Calculated properties

- wurtzite silicon carbide, started as wurtzite: DFT-PBE relative total energy (P3m1 phase taken as zero) 3.28 meV/atom
- 2H-germanium carbide, started as wurtzite: PBEsol+D3(BJ) relative total energy (P3m1 phase taken as zero) 2.38 meV/atom